{"compound": "Al-terminated θ-CuAl2(110)/Al2-terminated θ-CuAl2(110) interface with 8.2 × 10¹⁴ N atoms/cm²", "system": "listed from the bottom up, close-packed rows parallel", "method": "LAK + Landauer transport", "remark": "the same calculation in r2SCAN missed its lab check on sharp joins of pure metals; an idealized interface; a lower structure may exist", "resistance-area product [fΩ m²]": 2.77, "mean electron reflectance [%]": 71.0, "area-normalised Landauer conductance, G/A [×10¹⁵ S/m²]": 0.2557}
{"compound": "tetragonal (P42/nmc) ZrO2:Nd with Nd at a cation-site fraction of 18.8% and compensating V_O at an O-site fraction of 4.69%", "system": "stress-free, one quasi-random Zr26Nd6O61 cell", "method": "r²SCAN+rVV10", "remark": "not checked against measurements; the tetragonal cell is distorted, and is tetragonal only on average; nearer to cubic than to tetragonal", "VRH bulk modulus [GPa]": 192, "VRH shear modulus [GPa]": 79}
{"compound": "amorphous In-Ga-Zn-O (In:Ga:Zn = 2:1:1)", "system": "In atom (bonded to 6 O; to 5 O without the defect; 2.56 Å from the defect) at interstitial H (charge +1; as a hydroxyl; nearest metals Zn at 2.5 Å, In at 2.6 Å, In at 2.7 Å, In at 2.9 Å and In at 3.2 Å)", "method": "LAK on r²SCAN geometries", "remark": "such values missed their lab check, which had only other elements; a learned potential made the glass", "QCC C_Q for In-115 [MHz]": 233}
{"compound": "gaseous InHEt", "system": "name: ethylhydridoindium", "method": "ωB97M-V without VV10//ωB97X-D3(BJ)", "remark": "not checked against measurements", "α_iso (static, electronic) [Å³]": 11.4}
{"compound": "an isolated pair of neutral S and Mn atoms", "system": "lowest electronic state found, positive if the Mn end is positive", "method": "scalar-relativistic r²SCAN", "μ(R = 0.2 Å) [D]": -4.48, "μ(R = 0.25 Å) [D]": -3.11, "μ(R = 0.3 Å) [D]": -3.23, "μ(R = 0.35 Å) [D]": -3.11, "μ(R = 0.4 Å) [D]": 0.07, "μ(R = 0.45 Å) [D]": 0.07}
{"compound": "reaction of the HF2⁻ ion with Ge(SiH3)F2-H (a cluster model of SiGe) in water that breaks the Ge-H bond", "system": "3 further explicit waters, etchant at 1 mol/L, associative path", "method": "ωB97M-V/C-PCM//B3LYP-D4", "remark": "this method missed its lab check; in ωB97M-V/SMD it lies below a neighboring minimum, so is no barrier from that side", "TS2 free energy at 25 °C referenced to infinitely separated reactants (Ge-F bond forming, 2 H transfers) [kJ mol⁻¹]": 57.4}
{"compound": "decomposition SiICH2CHCH2* → SiCH2CHCH2* + I* over Ni-terminated δ-Ni2Si(100), indexed with b < a < c", "method": "optB88-vdW//rev-vdW-DF2", "remark": "not checked against measurements", "ΔrE for separately adsorbed species [eV]": -0.52}
{"compound": "freestanding (100) film of orthorhombic TiO2 (brookite, space group Pbca) with a thickness of 6 cation layers", "system": "indexed on a 9.2 × 5.4 × 5.1 Å cell, with 1 × (O replaced by NH) on each face per 28 Å² cell", "method": "r²SCAN on r²SCAN+rVV10 geometries", "remark": "not checked against measurements", "E_surf (mean of both faces, relative to the crystal and free NH3 and H2O at 0 K) [J m-2]": 1.84, "E(products) − E(reactants) per O replaced by NH when the bare slab reacts with NH3 and liberates H2O [eV]": 1.196}
{"compound": "single O atom inserted into amorphous Ru72B28", "system": "mean over cells, no tunneling", "method": "PBEsol + harmonic transition-state theory on rescaled r²SCAN geometries and vibrations", "remark": "not checked against measurements; leaves out a cell with no converged saddle; for H in metallic glasses such barriers are mostly above the measured ones; a learned potential made the glass; may be off by several orders of magnitude", "log₁₀[D(25 °C)/(m²/s)]": -33.0, "log₁₀[D(100 °C)/(m²/s)]": -27.7, "log₁₀[D(400 °C)/(m²/s)]": -18.4}
{"compound": "Si-doped InAs (F-43m, 6.6×10²⁰ cm⁻³, 3.7% of In sites substituted)", "system": "periodic array of neutral dopants, at the undoped r2SCAN+rVV10 lattice, no spin-orbit coupling", "method": "DFT (r2SCAN)", "remark": "not checked against measurements", "Fermi energy measured from the bottom of the conduction band for rigid filling of the undoped host bands with as many electrons [eV]": 1.344, "Fermi-level density of states N(EF) for the same number of electrons in rigid host bands [per eV per cm³]": 3.5e+21}
{"compound": "amorphous InGaZnO4", "system": "O atom (bonded to 1 Ga and 2 Zn; to 1 In, 1 Ga and 2 Zn without the defect; 3.53 Å from the defect) at interstitial H (charge -1; as H on metal; nearest metals In at 1.8 Å, In at 2.0 Å, Ga at 2.7 Å, Zn at 2.7 Å and Zn at 3.0 Å)", "method": "DFT (r2SCAN)", "remark": "not checked against measurements; a learned potential made the glass; usually not the lowest form at this charge; includes a lasting rearrangement of the glass; without the cell's charged background, about 0.2 eV higher per unit of positive charge; with the core hole its sign may differ", "O 1s XPS binding energy shift (initial-state approximation) referenced to the mean of all O sites in the defect-free film [eV]": -0.39, "defect-induced initial-state shift in the O 1s binding energy of the same atom [eV]": 0.11}
{"compound": "ZrO2", "space_group": "Pca21", "system": "Nb on Zr's site", "method": "r²SCAN with HSE06 band edges", "remark": "this method missed its lab check", "highest thermodynamically stable charge state [e]": 1, "lowest value of q among the stable charge states [e]": -1}
{"compound": "H-transfer step from adsorbed PH2 to the Rh(111) surface, PH2* → PH* + H*", "method": "optB88-vdW//rev-vdW-DF2", "remark": "the same calculation in rev-vdW-DF2 missed its lab check; the saddle is mainly another motion than the bond's breaking", "activation energy from the adsorbed reactant [eV]": 0.12}
{"compound": "the gas-phase reaction Ru(iPr-fmd)2 → Ru(iPr-fmd) + iPr-fmd", "system": "iPr-fmd: N,N'-diisopropylformamidinato", "method": "ωB97M-V//PBE0-D3(BJ)", "remark": "not checked against measurements; a ground state's spin is unsure", "BDE at 298 K [kJ mol⁻¹]": 427.4, "ΔGr at 298 K and 1 bar [kJ mol⁻¹]": 355, "ΔGr at 500 K and 1 bar [kJ mol⁻¹]": 305, "ΔGr at 700 K and 1 bar [kJ mol⁻¹]": 257}
{"compound": "SiO2 on Si(001) (model 2)", "system": "O atom (bonded to 2 Si at 1.63 to 1.66 Å with an angle of 141°; 2.9 Å from the defect's centre; 0.7 Å into the Si from the interface) at interstitial H (charge 0; spin moment 1 μB; 0.1 Å into the Si from the interface) in a stack", "method": "HSE06 ΔSCF", "remark": "atoms' shifts narrowly missed their lab check; one small model of the interface; the mean of any spin-split line; includes this model's interface dipole", "O 1s core-level shift with respect to the mean binding energy in the interior of a-SiO2 without the defect [eV]": -1.26}
{"compound": "AuAl2 intermetallic", "space_group": "Fm-3m", "system": "jump of one matrix gold atom into an adjacent vacant gold site, 4.25 Å jump with fractional vector 0, 0.5, 0.5", "method": "RPBE + a wind-force scattering model", "remark": "the same calculation in r2SCAN missed its lab check", "electromigration wind-force coefficient K, Z*_wind × ρ, with j parallel to the jump vector (negative = force in the direction of electron flow) [uOhm cm]": -243}
{"compound": "gas-phase ion-pair formation e⁻ + Y(SMe)3 → Y(SMe)2⁺ + SMe⁻ + e⁻", "method": "B2GP-PLYP-D3(BJ)//ωB97X-D3(BJ)", "remark": "not checked against measurements", "thermodynamic threshold (T = 0 K) [eV]": 7.93}
{"compound": "Al2O3 on (0001) Al0.25Ga0.75N", "system": "Al atom (bonded to 3 N at 1.89 to 1.98 Å and 1 Ga at 2.68 Å; 1.8 Å from the defect's centre; 6.2 Å into the Al0.25Ga0.75N from the interface at the Ga face (0001) of Al0.25Ga0.75N) at an N vacancy (charge -1; 6.1 Å into the Al0.25Ga0.75N from the interface at the N face (000-1) of Al0.25Ga0.75N) in a stack", "method": "HSE06 ΔSCF", "remark": "atoms' shifts narrowly missed their lab check; one small model of the interface; the glass has partly ordered; the frozen core made Al's shifts 12% off in test molecules", "Al 2p core-level shift relative to the mean binding energy inside defect-free Al0.25Ga0.75N [eV]": -0.65}
{"compound": "MoO2F* → MoO2* + F* on Mo(110) precovered with 16.9 Si/nm²", "system": "1.12 nm² cell", "method": "r²SCAN+rVV10//rev-vdW-DF2", "remark": "the same calculation in rev-vdW-DF2 missed its lab check on clean surfaces' barriers; the surface itself rearranges; the layer rearranges into a higher form than its reference, and a lower one may exist; an adsorbed state may be short-lived; the barrier may be too high, as the path starts above the reactants' lowest state", "activation energy from the adsorbed reactant [eV]": 0.88}
{"compound": "amorphous SiO2 with 4.1 OH per nm²", "system": "MoO2Cl2 adsorbed on a full inhibitor layer of 1,2,4-triazole (bound by triazole + OH* → C2H2N3* + H2O; 3.4 per nm²), less one molecule per cell,, 1.45 nm² cell, gas at 10 Pa", "method": "transition-state theory on HSE06-D3(BJ)//r²SCAN+rVV10", "remark": "not checked against measurements; one patch of a glass that a learned potential made; the slab has a lower form; with estimated vibrations", "log10 θeq of the intact molecule at 400 °C, neglecting reactions": -5.2}
{"compound": "the aqueous cleavage of the Si-O bond of Si(OH)3-OH by NH2O⁻", "system": "3 further explicit waters, etchant at 1 mol/L, associative path", "method": "DLPNO-CCSD(T)/CBS//B3LYP-D4 plus ωB97M-V/SMD solvation", "remark": "this method missed its lab check", "free energy of the pre-reaction complex with respect to the isolated reactants at 25 °C [kJ mol⁻¹]": -30.3, "Gibbs free energy of the first transition state (Si-O bond formation) relative to the separated reactants at 25 °C [kJ mol⁻¹]": 16.1, "free energy of the adduct intermediate relative to the isolated reactants at 25 °C [kJ mol⁻¹]": 3.3, "Gibbs free energy of TS2 (Si–O bond cleavage) relative to the separated reactants at 25 °C [kJ mol⁻¹]": 44.6, "ΔG(separated reactants → product complex) at 25 °C [kJ mol⁻¹]": -8.6}
{"compound": "clean (100)-oriented TiN surface", "system": "reaction MoO2Cl2 → MoO2Cl* + Cl* at a full inhibitor layer of acetylacetone (enol) (bound by Hacac → C5H7O2* + ½ H2; 3.4 per nm²), 1.78 nm² cell", "method": "optB88-vdW//r²SCAN+rVV10", "remark": "not checked against measurements; the adsorbed precursor is ionized, so this holds only at about one per cell", "energy barrier with respect to the adsorbed state [eV]": 1.40}
{"compound": "bare (0001)-oriented ruthenium surface", "system": "surface Ru atom (bonded to 9 Ru, and to N and Al of the adsorbate; 0.1 Å above the adsorbate-free surface's top heavy atom; one of 3 alike) beside intact adsorbed Al(NMe2)3, coverage 0.99 per nm²", "method": "r²SCAN+rVV10", "smallest bond length d(Ru–Ru) [Å]": 2.63, "d_max(Ru–Ru) [Å]": 2.89, "Ru(surface)-N(adsorbate) bond distance [Å]": 2.28, "Ru(surface)-Al(adsorbate) bond distance [Å]": 2.57}
{"compound": "gas-phase dissociation Ga(SiMe3)Cl2 → Ga(SiMe3)Cl + Cl", "method": "B2GP-PLYP-D3(BJ)//ωB97X-D3(BJ)", "remark": "not checked against measurements", "bond dissociation energy D_0 [eV]": 4.31}